First-principles data

We ran PBE0-D3(BJ) on gaseous SnCl2(NMe3) and found that its electric dipole moment is 6.08 D, its HOMO energy, E_HOMO is -6.96 eV, its calculated H-L gap is 5.88 eV, its E_ZPE is 329.2 kJ mol⁻¹, its molar entropy under standard conditions of pressure, 298 K is 430 J/(mol K) and its harmonic vibrational frequency of the most intense IR band is 3027 cm⁻¹. When gaseous SiF4(C2H4) is calculated with PBE0-D3(BJ), the electric dipole moment is 0.45 D, the HOMO energy, E_HOMO is -8.12 eV, the calculated H-L gap is 7.73 eV, the E_ZPE is 169.4 kJ mol⁻¹, the molar entropy under standard conditions of pressure, 298 K is 412 J/(mol K) and the harmonic vibrational frequency of the most intense IR band is 1027 cm⁻¹. We ran PBE0-D3(BJ) on gaseous Ag(hfac)(CO) (hfac: hexafluoroacetylacetonato) and found that its electric dipole moment is 4.53 D, its HOMO energy, E_HOMO is -7.48 eV, its calculated H-L gap is 4.98 eV, its E_ZPE is 194.3 kJ mol⁻¹, its molar entropy under standard conditions of pressure, 298 K is 542 J/(mol K) and its harmonic vibrational frequency of the most intense IR band is 2241 cm⁻¹. When gaseous Hf(tBu)(OMe)3 is calculated with PBE0-D3(BJ), the electric dipole moment is 1.96 D, the HOMO energy, E_HOMO is -6.03 eV, the calculated H-L gap is 5.68 eV, the E_ZPE is 638.9 kJ mol⁻¹, the molar entropy under standard conditions of pressure, 298 K is 593 J/(mol K) and the harmonic vibrational frequency of the most intense IR band is 1225 cm⁻¹. We ran ωB97M-V without VV10//ωB97X-D3(BJ) on gaseous ZnEt(NEt2) (name: (diethylamido)(ethyl)zinc) and found that its μ is 0.10 D. We ran scalar-relativistic r²SCAN on the Co + Pt system (two neutral atoms in free space) (lowest state found, positive when the dipole vector (− to +) points toward Pt) and found that its dipole moment with the atoms 0.8 Å apart is 0.61 D, its dipole moment with the atoms 0.9 Å apart is 0.99 D, its dipole moment with the atoms 1 Å apart is 1.42 D, its dipole moment with the atoms 1.1 Å apart is 1.74 D, its dipole moment with the atoms 1.2 Å apart is 1.45 D and its dipole moment with the atoms 1.3 Å apart is 0.74 D. We ran ωB97M-V without VV10//ωB97X-D3(BJ) on gaseous SiH2(NsBu2) (name: (di-sec-butylamido)dihydridosilicon) and found that its μ is 1.85 D. We ran ωB97X-D3(BJ) on gaseous MoO3 and found that its dipole moment μ is 4.82 D. We ran ωB97X-D3(BJ) on gaseous Ru(NH2NH)(dmpd) (dmpd: 2,4-dimethylpentadienyl) and found that its dipole moment μ is 2.68 D. We ran ωB97M-V without VV10//ωB97X-D3(BJ) on gaseous AlCl2(AsH3) (name: (arsine)dichloroaluminium) and found that its μ is 4.65 D. We ran scalar-relativistic r²SCAN on an isolated pair of neutral C and Cd atoms (lowest electronic state found, positive if the Cd end is positive) and found that its dipole moment with the atoms 1 Å apart is -0.70 D, its dipole moment with the atoms 1.1 Å apart is -0.07 D, its dipole moment with the atoms 1.2 Å apart is 0.55 D, its dipole moment with the atoms 1.3 Å apart is 1.13 D, its dipole moment with the atoms 1.4 Å apart is 1.63 D and its dipole moment with the atoms 1.5 Å apart is 2.03 D. We ran ωB97M-V without VV10//ωB97X-D3(BJ) on gaseous PEt3 (name: triethylphosphine) and found that its μ is 1.24 D.